crystal & space group & system & functional & remark & result \\
\hline
wurtzite-type ZnO(0001) with a hydroxyl coverage of 5.6 bridging OH per nm² & - & reaction O-H* + O-ZnCl* → (O)2Zn* + HCl (later ligand exchange; following O-H* + ZnCl2 → O-ZnCl* + HCl; the grafted Zn is bonded to one O and one OH of the surface), 1.08 nm² cell & HSE06-D3(BJ)//r²SCAN+rVV10 & the polar slab has an unscreened field & calculated pre-reaction bandgap of the thin slab with surface states included 2.86 eV; vacuum-aligned highest occupied eigenvalue of the initial slab -5.91 eV; lowest unoccupied energy level of the starting slab with respect to vacuum -3.06 eV; calculated energy gap of the reacted thin slab including surface states once any gaseous product has left 2.63 eV; highest occupied level of the slab relative to the vacuum level after the reaction and removal of any gaseous product -5.89 eV; post-reaction slab LUMO (vs. vacuum, any volatile product removed) -3.26 eV \\
gaseous MgCp(OtBu) & - & name: (tert-butoxo)(cyclopentadienyl)magnesium & ωB97M-V//ωB97X-D3(BJ) & - & contribution of oxygen 2p atomic orbitals to the molecular orbital that loses an electron on vertical ionization 57 %; contribution of carbon 2p atomic orbitals to the molecular orbital that loses an electron on vertical ionization 36 %; rms radius of the hole orbital for vertical ionization 2.3 Å \\
non-crystalline Ga-Zn oxide of metal composition Ga:Zn = 1:2 & - & H atom (neighbours Zn at 1.66 Å (which has 3 O), Zn at 1.70 Å (3 O); nearest O at 2.61 and 2.67 Å) at an O vacancy holding one H (charge -1; as H on metal; the missing O was bonded to 4 Zn; nearest metals Zn at 1.7 Å, Zn at 2.0 Å, Zn at 2.3 Å, Zn at 2.7 Å and Zn at 3.3 Å) & HSE06 on r²SCAN geometries & such values missed their lab check, which had only other elements; a learned potential made the glass; it may ionize in a larger cell; metals trap two of the electrons, and in HSE06 such forms are almost never as stable as charge +1; includes a lasting rearrangement of the glass & ²H quadrupole coupling constant C_Q 0.070 MHz; η (EFG) 0.30 \\
Fe at the coincidence interface of Mo(110) with β-Si3N4(0001) & - & one solute atom per 1.05 nm², matched at 15:2 surface cells, rotated by 19.5°, Si3N4 strained by 3.6% and 1.5% & RPBE & the same calculation in r2SCAN missed its lab check; an idealized interface, with no sites tried inside the Si3N4; the fracture surfaces are metastable; the parted face has a broken bond, near which the guest sits; includes a transfer of charge that parted faces wouldn't have & Rice-Wang change in cleavage work per impurity atom (negative when embrittling), impurity left on the Si3N4 side of the cleaved interface -0.23 eV \\
an O vacancy near the interface of amorphous Al2O3 on bixbyite In2O3(001) & - & 4.1 Å into the amorphous Al2O3 from interface 2, at a site bonded to 3 Al, Fermi level at the VBM of bixbyite In2O3, against O2 molecules & HSE06 hybrid DFT & one site in one model; a nearby site is lower; a lower state of another sort isn't counted; not converged with the cell's size; a lower structure may be missing; not checked against measurements & defect formation energy in charge state +2 -2.15 eV \\
the aqueous oxidation of the Si-C bond of Si(OH)F2-CH2SiH3 (a cluster model of SiC or SiCO) by H2O2 & - & 3 further explicit waters, etchant at 1 mol/L, multistep oxidation & ωB97M-V/SMD//B3LYP-D4 & this method missed its lab check; probably too high, as this functional overestimates saddles with a long O-O bond & largest free energy barrier at 25 °C measured from the reactants or any preceding minimum 135.3 kJ/mol; log10 of the Eyring rate constant per bond (s⁻¹) at 25 °C and 1 M etchant -10.9; decimal logarithm of the second-order Eyring rate coefficient per bond in dm³ mol⁻¹ s⁻¹ at 25 °C and infinite dilution -10.9 \\
wolfram (W) & Pm-3n, No. 223 & vacancy-mediated migration of sodium, on W's site, paired with a vacancy of W & r2SCAN meta-GGA & this method missed its lab check on differences between solutes & Q with thermal equilibrium vacancies 6.18 eV; Ea for diffusion at constant cv 2.41 eV \\
the aqueous cleavage of the Hf-O bond of Hf(OH)3-OAl(OH)2(H2O) (a cluster model of doped or mixed HfO2) by water & - & 3 further explicit waters, in pure water, hydrolysis & LC-ωPBE-D3(BJ)/SMD//B3LYP-D4 & this method missed its lab check; the metal has fewer neighbors than in many solids, so may react far more easily than its film; the metal may hold too few waters; ωB97M-V's barriers on metals are below measured ones; forms with a further bridge, which can be much lower, were left out & largest free energy barrier at 25 °C measured from the reactants or any preceding minimum 58.3 kJ/mol; log10 of the per-bond transition state theory rate in s⁻¹ at 25 °C in pure H2O 2.6 \\
a free-standing (001) film of 2 cation layers cut from tetragonal (P42/nmc) HfO2 & - & indexed on a 3.6 × 3.6 × 5.2 Å cell, with 2 H2O taken up on each face per 25 Å² cell & HSE06 on r²SCAN+rVV10 geometries & not checked against measurements; it may have no barrier to the lower form; sensitive to the arrangement of H; only metastable; the k-mesh can miss a band edge & ionization energy of the surface with the higher vacuum level 6.34 eV; ionisation energy on the lower-vacuum-level side 5.83 eV; depth of the conduction band minimum below the higher of the two surface vacuum levels 1.17 eV; lower-vacuum-level-side electron affinity 0.65 eV \\
low-k organosilicate glass (SiCOH) with a 1:3 CH3:Si ratio (Si30C10O55H30 supercell) & - & reaction Si-O + H2S → Si-SH + H-O of one molecule with one Si-O bond, at one 1.6 Å bond picked as typical, with the attacked Si bonded to 4 O, and the leaving O to 2 Si at an angle of 145° to the bond & rev-vdW-DF2 on r²SCAN+rVV10 geometries & barely checked against measurements; the glass is a bond-switching model; probably about 0.2 eV too low, to judge by coupled cluster on molecules & ΔE‡ (relative to the separated gas molecule and glass) 2.40 eV; ETS − E(lowest state of the molecule beside the bond) 2.69 eV \\
reaction Mo(CH2CHCH2)Cp(CO)2* → Mo(CH2CHCH)Cp(CO)2* + H* on Mo(110) precovered with 4.6 O per nm² & - & 1.75 nm² cell & RPBE//rev-vdW-DF2 & any barrier to entering the layer is left out & Ea,app (from the gas-phase reactant) -1.20 eV \\
alpha-aluminum(III) oxide & - & silicon–silicon complex (Si_Al–Si_Al), charge -1, spin 1/2, about C3 symmetry, nucleus: Si with 3 O at 1.79 Å and 1 Si at 2.15 Å, part of the defect and with the most spin & PBEsol on HSE06 geometries & this charge is never the stable one; the isotropic part lacks core polarization & ²⁹Si a_iso -1244 MHz; axial component b of the ²⁹Si hyperfine tensor (A∥ = a + 2b) -53.7 MHz \\
zinc-blende ZnS(110), with one H2S for each top Zn, a third of them split into SH and H & - & surface Zn atom (bonded to 3 S, and to N of the adsorbate; 2.0 Å below the adsorbate-free surface's top heavy atom) beside reacted aniline (bonded to the surface, from which H2S came loose), coverage 0.82 per nm² & r²SCAN+rVV10 & the surface is metastable, as it has a lower form; other products may be lower & distance from Zn to its nearest bonded S neighbour 2.26 Å; longest Zn–S bond 2.41 Å; Zn–N bond length to the adsorbate 2.08 Å \\
4H-SiC & P63mc & O on C's site next to S on C's site, 4H polytype, charge +1, spin 1/2, on the hexagonal site of C and the hexagonal site of C, about C1 symmetry, nucleus: Si with 3 C at 1.83 to 1.85 Å and 1 S at 2.17 Å, 4.55 Å from the atom with the most spin & DD-PBE0 on HSE06 geometries & probably depends on the cell's size; sensitive to the k-mesh & ∫(ρ↑ − ρ↓) dV over the atom's Voronoi cell 0.011 electrons \\
gaseous cyclo[C(CO)CHCHCHCH] & - & 10 Pa in 100 Pa of N2 & unimolecular rate theory on ωB97M(2)//PBE0-D3(BJ) & the same calculation in ωB97M-V missed its lab check on main-group rates; faster routes may be missing; the fastest channel needs a change of spin, so may be far slower & log₁₀ k_uni,tot (s⁻¹), upper bound for one-step decomposition at T = 100 °C -23.7; log₁₀ k_uni,tot (s⁻¹), upper bound for one-step decomposition at T = 200 °C -14.8; log₁₀ k_uni,tot (s⁻¹), upper bound for one-step decomposition at T = 300 °C -9.0; log₁₀ k_uni,tot (s⁻¹), upper bound for one-step decomposition at T = 400 °C -4.9; lower bound on the temperature at which the total one-step unimolecular decomposition rate reaches 0.01 s⁻¹ 500 °C \\
Pca2₁ ZrO2 with Mg on 6.25% and Ta on 12.5% of the cation sites & - & stress-free, one quasi-random Zr26Ta4Mg2O64 cell & HSE06 hybrid DFT & - & average clamped static dielectric constant 25.9; static relative permittivity εr along the long axis a at constant strain 21.3; static dielectric constant along b at fixed strain 28.2; static dielectric constant along the polar c axis at fixed strain 28.1 \\
β-Si3N4(0001) with 6.0 NH2 and 6.0 NH per nm² & - & band of the umbrella of CH3 bonded to N (4 modes per cell) at the reacting site before the step N-Hf(NH2)(NMe2)2* + NH3 → N-Hf(NH2)2(NMe2)* + HNMe2 (earlier: Hf(NMe2)4 binds at N-H and loses NMe2 as HNMe2, then NH3 replaces the grafted group's NMe2 with NH2, releasing HNMe2), 1.5 nm² cell & rev-vdW-DF2 & not checked against measurements & out-of-plane IR intensity per cell 2.4 km/mol \\
aqueous Si-Ge scission with NH2O⁻ as the etching species (SiH3-GeH3 cluster for SiGe) & - & 3 further explicit waters, etchant at 1 mol/L, associative path & PBE0-D3(BJ)/SMD//B3LYP-D4 & this method missed its lab check; ωB97M-V's barriers for Ge and SiGe are far above those from measured etch rates & largest free energy barrier at 25 °C measured from the reactants or any preceding minimum 51.7 kJ/mol; log10 of the Eyring rate constant per bond (s⁻¹) at 25 °C and 1 M etchant 3.7 \\
rutile tin(IV) oxide & - & nitrogen-on-oxygen substitution (N_O), net spin 1 μB at charge +4 and 2 μB at charge +3, in a metastable form at charge +4 & r2SCAN meta-GGA & it has rearranged away from the named sites; the same atoms are lower as another defect; one charge is never the lowest (negative U); one charge would lose its carrier to a band & ΔQ (+4/+3) 6.27 amu^½ Å; largest single-atom relaxation between charge states +4 and +3 0.61 Å \\
beta-gallium sesquioxide & C2/m, No. 12 & aluminum–beryllium complex (Al_Ga–Be_Ga), charge 0, spin 1/2, on the Ga site with 4 O at a mean 1.84 Å and the Ga site with 6 O at a mean 2.00 Å, about C1 symmetry, nucleus: O with 1 Be at 2.01 Å and 2 Ga at 2.08 Å, with the most spin & PBEsol on HSE06 geometries & - & ¹⁷O isotropic hyperfine coupling constant -26.7 MHz; A_dip(¹⁷O) (A∥ = A_iso + 2A_dip) -97.1 MHz; electric quadrupole interaction constant eQV_zz/h of O-17 -8.75 MHz; ∫(ρ↑ − ρ↓) dV over the atom's Voronoi cell 0.672 electrons \\
reaction RuF* → Ru* + F* on Ru/Si-terminated CsCl-type RuSi(110) precovered with 14.4 Ru per nm² & - & 0.97 nm² cell & optB88-vdW//rev-vdW-DF2 & this method puts whole depositions too far uphill; the surface itself rearranges; the program warned about an electronic state & reaction energy with each species adsorbed separately -0.07 eV \\
RhO(cod)* → Rh(cod)* + O* on the Rh(100) surface & - & cod: 1,5-cyclooctadiene & harmonic transition-state theory on rev-vdW-DF2 & this method missed its lab check on barriers; the saddle has no imaginary mode on a rigid slab & log10 of the forward rate coefficient in s⁻¹ at 200 °C 11.3; log10 of the forward rate coefficient in s⁻¹ at 300 °C 11.6; log10 of the forward rate coefficient in s⁻¹ at 400 °C 11.8; common logarithm of the rate constant of the back reaction in s⁻¹ per site, at 300 °C and unit coverages 10.3 \\
h-boron nitride & P63/mmc, No. 194 & beryllium–carbon complex (Be_B–C_B), at the measured lattice, charge -1, spin 1/2, about Cs symmetry, nucleus: N with 1 C at 1.40 Å and 2 B at 1.44 to 1.46 Å, 1.4 Å from the atom with the most spin & HSE06 hybrid DFT & - & smallest-magnitude principal value of the ¹⁴N hyperfine tensor -6.00 MHz; ¹⁴N principal hyperfine coupling constant (middle by magnitude) -7.79 MHz; largest-magnitude principal value of the ¹⁴N hyperfine tensor -7.92 MHz; core-polarization contribution to the ¹⁴N isotropic hyperfine coupling constant 0.59 MHz \\
OH-terminated amorphous InGaZnO4 (6.9 OH nm⁻²) & - & band of the bend of OH bonded to two Zn (mixed with the Mo-O stretch of O bonded to Ga and Mo; one mode per cell) at the reacting site before the step O-H* + O-MoO2Cl* → (O)2MoO2* + HCl (earlier: MoO2Cl2 binds at O-H and loses Cl as HCl), 1.2 nm² cell & DFT (PBEsol) & not checked against measurements; one small patch, and a learned potential made the glass & out-of-plane IR intensity per cell 0.7 km/mol \\